With r2SCAN meta-GGA, we obtain for monoclinic TiNb2O7 (Cm) a pressure derivative of the band gap of -7.6 meV/GPa, a calculated derivative of the band gap with respect to ln V of 1.22 eV, a calculated volume deformation potential of the minimum direct band gap of 1.18 eV and a bulk modulus (K) of 161 GPa.
Calculations on tetragonal NiIrCu2 (P4mm) with r2SCAN meta-GGA yield a volume per atom of 12.1 Å³/atom.